Calculated properties

CH3CH2CH2CH2* → CH3CH2CH2CH* + H* on Ru(0001) by RPBE//rev-vdW-DF2 => forward activation barrier from the adsorbed reactant 0.34 eV
amorphous InGaZnO4 cooled from the melt at 3 K/ps, O atom (bonded to 1 In, 1 Ga and 1 Zn at 1.81 to 2.17 Å), sample 4, generated by quenching, no defect introduced by HSE06 on r2SCAN geometries (remark: such values missed their lab check; a learned potential made the glass) => ¹⁷O C_Q 5.87 MHz
wurtzite gallium(III) nitride (No. 186), P atom occupying a N lattice site (P_{N}), charge +1, spin 1/2, about C1 symmetry, nucleus: Ga with 3 N at 1.93 Å and 1 P at 2.23 Å, 2.23 Å from the atom with the most spin by r2SCAN on HSE06 geometries => ⁶⁹Ga quadrupolar coupling constant CQ 9.97 MHz, ∫(ρ↑ − ρ↓) dV over the atom's Voronoi cell -0.002 electrons
aqueous reaction with reactants H2O2 and Ge(OH)(GeH3)(SiH3)2 and products H2O and Ge(OH)(GeH3)(SiH3)(OSiH3), solutes in molecular (undissociated) form, 1 M in pure water, implicit solvation only by DLPNO-CCSD(T)/CBS//B3LYP-D4 plus ωB97M-V/SMD solvation (remark: checked against only a few measurements) => reaction Gibbs energy ΔrG at 25 °C -449.6 kJ/mol